{"compound": "ZrHfPb2O6", "space_group": "No. 160", "system": "-1.2% equibiaxial strain in (11-20)", "method": "PBE", "atomic volume [Å^3/atom]": 14.6}
{"compound": "Ba2SI2", "space_group": "No. 72", "system": "-1.5% uniaxial strain parallel to [010]", "method": "PBE", "atomic volume [Å^3/atom]": 46.0}